Simulation summary

When Ti7CN6 (space group R-3m) (-3.6% uniaxial strain along [1-100], other dimensions held) is calculated with PBEsol, the DOS near E_F (about ±0.4 eV) is 0.358 states/eV per atom, the E(ε) − E(0) is 22.81 meV/atom and the σ (uniaxial, tension positive) is -22.43 GPa.

When ordered Sn0.25Si0.25Ge0.5 (space group No. 6) is calculated with optB86b-vdW, the DOS near E_F (about ±0.4 eV) is 0.064 states/eV per atom.

We ran LDA on IrRh2Al3 (space group C2/m) (-3.6% biaxial strain in the (001) plane) (remark: doubtful: the average over energy may be far from the value at the Fermi level itself, and can even change the other way) and found that its DOS near E_F (about ±0.4 eV) is 0.275 states/eV per atom.

When TiNbW2Co8 (space group No. 156) is calculated with vdW-DF-cx, the DOS near E_F (about ±0.4 eV) is 1.472 states/eV per atom, the electron spin polarization in an energy window around E_F is -1.88 % and the largest single-site spin moment (m_max) is 0.271 Bohr magnetons.